Co2Pt7 in #162 / DFT-r2SCAN / formation energy from the elements -0.11 eV per atom
Ba4IrPb12 in #229 / DFT-r2SCAN / formation energy from the elements -0.41 eV per atom
Sc8Hf2N9 in R-3m / DFT-r2SCAN / formation energy from the elements -2.05 eV per atom
Nb7TcB8O32 in I-42m / r2SCANh / formation energy from the elements -2.68 eV per atom
LiIrPt3Zn3 in R-3m / DFT-r2SCAN / formation energy from the elements -0.52 eV per atom
Yb3Ni7B2 in #166 / DFT-r2SCAN / formation energy from the elements -0.45 eV per atom
YWB4 in #55 / r2SCAN+rVV10 / formation energy from the elements -0.65 eV per atom
CsBaTa3Ru8In2Sn5 in #25 / DFT-r2SCAN / formation energy from the elements -0.33 eV per atom